First-principles data

LC-ωPBE-D3(BJ)/SMD//B3LYP-D4 gives the aqueous cleavage of the Si-N bond of SiF3-N(CH3)SiH3 (a cluster model of SiCN) by H3PO4 (3 further explicit waters, etchant at 1 mol/L, associative path) (remark: this method missed its lab check; no saddle was found, so a constrained structure stands in for it) a free-energy change at 25 °C on going from the separated reactants to the fourth transition state (in which Si–N breaks and H is transferred) of 8.2 kJ mol⁻¹. r2SCAN-D4/SMD//B3LYP-D4 predicts that Si–N bond cleavage in the silicon nitride cluster model Si(NHSiH3)2(NH2)-NHSiH3 by F⁻ with NH4⁺ in aqueous solution (3 further explicit waters, etchant at 1 mol/L, its parts already together, associative path) (remark: this method missed its lab check) has a TS4 Gibbs energy ΔG referenced to the separate reactants at 25 °C (Si–N bond rupture) of 27.0 kJ mol⁻¹ and a ΔG of the product complex vs. separated reactants (25 °C) of -43.1 kJ mol⁻¹. ωB97M-V/SMD//B3LYP-D4 gives F⁻ attack on a Si(OH)F2-OSiH3 cluster representing SiO2 with Si–O bond rupture in aqueous medium (4 further explicit waters, etchant at 1 mol/L, associative path) (remark: this method missed its lab check; in ωB97M-V/SMD it lies below a neighboring minimum, so is no barrier from that side) a fourth transition-state free energy with respect to infinitely separated reactants (hydrogen transfer, 25 °C) of 38.7 kJ mol⁻¹. ωB97M-V/SMD//B3LYP-D4 predicts that Si-Si bond cleavage in SiH(SiH3)F-SiH3 (a cluster model of silicon) by NH2O⁻ in aqueous solution (3 further explicit waters, etchant at 1 mol/L, associative path) (remark: this method missed its lab check; in ωB97M-V/SMD it lies below a neighboring minimum, so is no barrier from that side) has a fourth transition-state free energy with respect to infinitely separated reactants (hydrogen transfer, 25 °C) of 8.7 kJ mol⁻¹. PBE0-D3(BJ)/SMD//B3LYP-D4 predicts that acid hydrolysis of the Si–N bond in the silicon nitride cluster model Si(NH2)2(OH)-NHSiH3 by H3O⁺ in aqueous solution (2 further explicit waters, etchant at 1 mol/L, associative path) (remark: this method missed its lab check) has a Gibbs energy ΔG of the 2-fold H-transfer transition state TS4 referenced to the separate reactants at 25 °C of -23.6 kJ mol⁻¹, a ΔG(separated reactants → adduct Int4) at 25 °C of -82.4 kJ mol⁻¹, a free energy of TS5 (Si-N bond breaking) at 25 °C with respect to the separated reactants of -63.3 kJ mol⁻¹ and a ΔG of the product complex vs. separated reactants (25 °C) of -121.2 kJ mol⁻¹. ωB97M-V/C-PCM//B3LYP-D4 predicts that the aqueous cleavage of the Si-O bond of Si(OH)2F-OSi(OH)3 (a cluster model of SiO2) by HF (1 further explicit water, etchant at 1 mol/L, associative path) (remark: this method missed its lab check) has a TS4 Gibbs energy ΔG referenced to the separate reactants at 25 °C (Si–O bond rupture) of 33.9 kJ mol⁻¹ and a ΔG of the product complex vs. separated reactants (25 °C) of 13.8 kJ mol⁻¹. ωB97M-V/SMD//B3LYP-D4 predicts that the aqueous cleavage of the Si-O bond of Si(OSi(OH)3)F2-OSi(OH)3 (a cluster model of SiO2) by HF2⁻ (3 further explicit waters, etchant at 1 mol/L, associative path) (remark: this method missed its lab check) has a TS4 Gibbs energy ΔG referenced to the separate reactants at 25 °C (Si–O bond rupture) of -7.6 kJ mol⁻¹ and a ΔG of the product complex vs. separated reactants (25 °C) of -29.1 kJ mol⁻¹. PBE0-D3(BJ)/SMD//B3LYP-D4 gives Ti silicate Ti-O scission by HF2⁻ (Ti(OSiH3)2(OH)-OSiH3 cluster, aqueous phase) (3 further explicit waters, etchant at 1 mol/L, a path on which the metal first binds the new group) (remark: this method missed its lab check; no saddle was found, so a constrained structure stands in for it; includes the metal's uptake of water; the metal may hold too few waters; forms with a further bridge, which can be much lower, were left out) a TS4 Gibbs energy ΔG referenced to the separate reactants at 25 °C (Ti–O bond rupture) of 9.9 kJ mol⁻¹. ωB97M-V/SMD//B3LYP-D4 predicts that the aqueous cleavage of the Si-N bond of Si(NH2)F2-NHSiH3 (a cluster model of silicon nitride) by HF with H3PO4 (3 further explicit waters, etchant at 1 mol/L, its parts already together, associative path) (remark: this method missed its lab check; no saddle was found, so a constrained structure stands in for it; in ωB97M-V/SMD it lies below a neighboring minimum, so is no barrier from that side) has a TS4 Gibbs energy ΔG referenced to the separate reactants at 25 °C (Si–O bond rupture) of -24.4 kJ mol⁻¹. PBE0-D3(BJ)/SMD//B3LYP-D4 predicts that Si-N bond breaking by HF(aq) in SiCN modeled as a SiF3-N(CH3)2 cluster (3 further explicit waters, etchant at 1 mol/L, associative path) (remark: this method missed its lab check; no saddle was found, so a constrained structure stands in for it) has a TS4 Gibbs energy ΔG referenced to the separate reactants at 25 °C (Si–N bond rupture) of -14.5 kJ mol⁻¹. LC-ωPBE-D3(BJ)/SMD//B3LYP-D4 gives aqueous Si–N bond cleavage in Si(NH2)2(OH)-NHSiH3 (Si3N4 cluster model) by H2O with the assistance of H2SO4 (3 further explicit waters, etchant at 1 mol/L, its parts already together, associative path) (remark: this method missed its lab check) a fourth transition-state free energy with respect to infinitely separated reactants (hydrogen transfer, 25 °C) of -65.9 kJ mol⁻¹ and a ΔG(separated reactants → adduct Int4) at 25 °C of -62.6 kJ mol⁻¹. DLPNO-CCSD(T)/CBS//B3LYP-D4 plus ωB97M-V/SMD solvation gives the Si(NH2)3-NH2 + NH3 reaction in water (Si–N bond breaking, silicon nitride cluster model) (3 further explicit waters, etchant at 1 mol/L, associative path) (remark: this method missed its lab check; in ωB97M-V/SMD it lies below a neighboring minimum, so is no barrier from that side) a TS4 Gibbs energy ΔG referenced to the separate reactants at 25 °C (Si–N bond rupture) of 59.3 kJ mol⁻¹. ωB97M-V/SMD//B3LYP-D4 gives aqueous-phase Si–O bond scission in the SiO2 model cluster SiF3-OSi(OH)3 by H2O with the assistance of F⁻ (3 further explicit waters, etchant at 1 mol/L, associative path) (remark: this method missed its lab check; in ωB97M-V/SMD it lies below a neighboring minimum, so is no barrier from that side) a TS4 Gibbs energy ΔG referenced to the separate reactants at 25 °C (Si–O bond rupture) of 7.8 kJ mol⁻¹. DLPNO-CCSD(T)/CBS//B3LYP-D4 plus ωB97M-V/SMD solvation predicts that Si-O bond breaking by HF(aq) in SiO2 modeled as a Si(OH)3-OSi(OH)3 cluster (1 further explicit water, etchant at 1 mol/L, associative path) (remark: this method missed its lab check; in ωB97M-V/SMD it lies below a neighboring minimum, so is no barrier from that side) has a TS4 Gibbs energy ΔG referenced to the separate reactants at 25 °C (Si–O bond rupture) of 37.2 kJ mol⁻¹. LC-ωPBE-D3(BJ)/SMD//B3LYP-D4 predicts that the aqueous cleavage of the Si-N bond of SiF3-N(SiH3)2 (a cluster model of silicon nitride) by F⁻ (6 further explicit waters, etchant at 1 mol/L, associative path) (remark: this method missed its lab check) has a TS4 Gibbs energy ΔG referenced to the separate reactants at 25 °C (Si–N bond rupture) of -30.0 kJ mol⁻¹ and a ΔG of the product complex vs. separated reactants (25 °C) of -56.0 kJ mol⁻¹. ωB97M-V/SMD//B3LYP-D4 gives Si-Ge bond breaking by HF2⁻(aq) in SiGe modeled as a SiH2(GeH3)-GeH3 cluster (6 further explicit waters, etchant at 1 mol/L, associative path) (remark: this method missed its lab check; in ωB97M-V/SMD it lies below a neighboring minimum, so is no barrier from that side) a fourth transition-state free energy with respect to infinitely separated reactants (hydrogen transfer, 25 °C) of 65.7 kJ mol⁻¹. LC-ωPBE-D3(BJ)/SMD//B3LYP-D4 gives the aqueous cleavage of the Ge-O bond of GeF3-OSi(OH)3 (a cluster model of a silicate of Ge) by F⁻ (3 further explicit waters, etchant at 1 mol/L, associative path) (remark: this method missed its lab check) a TS4 Gibbs energy ΔG referenced to the separate reactants at 25 °C (Ge–O bond rupture) of -41.8 kJ mol⁻¹ and a ΔG of the product complex vs. separated reactants (25 °C) of -72.4 kJ mol⁻¹. PBE0-D3(BJ)/SMD//B3LYP-D4 gives acid hydrolysis of the Si–N bond in the silicon nitride cluster model SiF3-NHSiH3 by H3O⁺ in aqueous solution (6 further explicit waters, etchant at 1 mol/L, associative path) (remark: this method missed its lab check; no saddle was found, so a constrained structure stands in for it) a TS4 Gibbs energy ΔG referenced to the separate reactants at 25 °C (Si–N bond rupture) of 5.4 kJ mol⁻¹. LC-ωPBE-D3(BJ)/SMD//B3LYP-D4 predicts that the silicon nitride wet-etch step in which aqueous HF with H3PO4 breaks the Si-N bond of the model cluster Si(NH2)3-N(SiH3)2 (3 further explicit waters, etchant at 1 mol/L, its parts already together, associative path) (remark: this method missed its lab check) has a TS4 Gibbs energy ΔG referenced to the separate reactants at 25 °C (Si–F bond rupture) of -53.8 kJ mol⁻¹, a ΔG(separated reactants → adduct Int4) at 25 °C of -59.6 kJ mol⁻¹, a ΔG of the fifth intermediate (adduct) vs. separated reactants at 25 °C of -82.1 kJ mol⁻¹, a Gibbs free energy of intermediate 6 (adduct) relative to the separated reactants at 25 °C of -123.8 kJ mol⁻¹, a Gibbs free energy of the Si–O-cleavage TS7 relative to the free reactants at 25 °C of -53.2 kJ mol⁻¹ and a relative Gibbs energy of adduct IM7 at 25 °C (separated reactants = 0) of -72.3 kJ mol⁻¹. ωB97M-V/SMD//B3LYP-D4 gives acid hydrolysis of the Si–O bond in the SiO2 cluster model SiF3-OSi(OH)3 by aqueous H3O⁺ (4 further explicit waters, etchant at 1 mol/L, associative path) (remark: this method missed its lab check; probably too high, as the hydronium must stay beside the bond) a TS4 Gibbs energy ΔG referenced to the separate reactants at 25 °C (Si–O bond rupture) of 48.1 kJ mol⁻¹ and a ΔG of the product complex vs. separated reactants (25 °C) of 36.0 kJ mol⁻¹.